Computed values

W in place of one Si atom in the top plane of the Si-terminated NbSi2(10-12) surface (W relaxes off the site) was studied in RPBE on rescaled rev-vdW-DF2 geometries (remark: the same calculation in rev-vdW-DF2 missed its lab check on pure metals), where its substitution energy (W taken from solid W, Si returned to solid Si) equals 2.96 eV and its segregation energy (from the like site 4.1 Å deep, negative if this site is favored) equals 0.61 eV. Mo in place of one Al atom 2.7 Å below the Al-terminated γ-TiAl(110) surface (indices of the four-atom cell) was studied in BEEF-vdW on rescaled rev-vdW-DF2 geometries (remark: the same calculation in rev-vdW-DF2 missed its lab check on pure metals), where its substitution energy (Mo taken from solid Mo, Al returned to solid Al) equals 0.81 eV and its segregation energy (from the like site 5.5 Å deep, negative if this site is favored) equals 0.10 eV. one chlorine atom incorporated on the iridium sublattice of IrAl at 4.4 Å below the Al/Ir-terminated (110) face was studied in rev-vdW-DF2 (remark: this method missed its lab check on pure metals), where its substitution energy (Cl taken from gaseous HCl minus ½ H2, Ir returned to solid Ir) equals 5.11 eV. Cu substituting for one Si atom at a depth of 3.0 Å in Si-terminated NiSi₂(111) was studied in r2SCAN+rVV10 on rescaled rev-vdW-DF2 geometries (remark: the same calculation in rev-vdW-DF2 missed its lab check on pure metals), where its substitution energy (Cu taken from solid Cu, Si returned to solid Si) equals -0.15 eV and its segregation energy (from the like site 4.6 Å deep, negative if this site is favored) equals 0.12 eV. Within rev-vdW-DF2, P in place of one Ta atom 3.3 Å below the Si-terminated TaSi2(10-12) surface (P relaxes off the site) (remark: this method missed its lab check on pure metals; metastable, as a structure with a displaced host atom lies lower) is found to have a substitution energy (P taken from gaseous PH3 minus 3/2 H2, Ta returned to solid Ta) of 2.97 eV. one niobium atom incorporated on the nickel sublattice of NiSi at 1.7 Å below the Ni/Si-terminated (111) face (c > a > b cell setting) was studied in BEEF-vdW on rescaled rev-vdW-DF2 geometries (remark: the same calculation in rev-vdW-DF2 missed its lab check on pure metals; metastable, as a structure with a displaced host atom lies lower), where its substitution energy (Nb taken from solid Nb, Ni returned to ferromagnetic solid Ni) equals 1.22 eV and its segregation energy (from the like site 4.0 Å deep, negative if this site is favored) equals -0.31 eV. Within RPBE on r2SCAN geometries, Ti on W's site in amorphous WSi2 (mean over sites) (remark: not checked against measurements; a learned potential made the glass) is found to have a substitution energy (against bulk Ti and bulk W) of -0.96 eV. substitutional As at the Mo site 5.0 Å below the Si-terminated (112) surface of tetragonal MoSi₂ was studied in r2SCAN+rVV10 on rescaled rev-vdW-DF2 geometries (remark: the same calculation in rev-vdW-DF2 missed its lab check on pure metals), where its substitution energy (As taken from gaseous AsH3 minus 3/2 H2, Mo returned to solid Mo) equals 4.89 eV. Within RPBE on rescaled rev-vdW-DF2 geometries, Si in place of one Al atom 5.3 Å below the Al-terminated Al3Ta(110) surface (remark: the same calculation in rev-vdW-DF2 missed its lab check on pure metals) is found to have a substitution energy (Si taken from solid Si, Al returned to solid Al) of 0.28 eV. As_Al in RuAl(110) (top surface layer, Al/Ru-terminated) was studied in r2SCAN+rVV10 on rescaled rev-vdW-DF2 geometries (remark: the same calculation in rev-vdW-DF2 missed its lab check on pure metals; the slab may have a lower magnetic state), where its substitution energy (As taken from gaseous AsH3 minus 3/2 H2, Al returned to solid Al) equals -1.01 eV and its segregation energy (from the like site 4.2 Å deep, negative if this site is favored) equals -0.95 eV. substitutional In at the Ti site 1.0 Å below the Si-terminated C54-TiSi₂(111) surface (a < b < c setting, In relaxes off-site) was studied in RPBE on rescaled rev-vdW-DF2 geometries (remark: the same calculation in rev-vdW-DF2 missed its lab check on pure metals; the clean surface is partly reconstructed), where its substitution energy (In taken from gaseous InH3 minus 3/2 H2, Ti returned to solid Ti) equals 0.30 eV and its segregation energy (from the like site 4.7 Å deep, negative if this site is favored) equals -2.20 eV. one bromine atom incorporated on the aluminum sublattice of Al₃Sc at 2.5 Å below the Al/Sc-terminated (111) face was studied in r2SCAN+rVV10 on rescaled rev-vdW-DF2 geometries (remark: the same calculation in rev-vdW-DF2 missed its lab check on pure metals; metastable, as the impurity lies over 1 eV lower away from the site), where its substitution energy (Br taken from gaseous HBr minus ½ H2, Al returned to solid Al) equals 1.53 eV and its segregation energy (from the like site 4.9 Å deep, negative if this site is favored) equals -0.43 eV.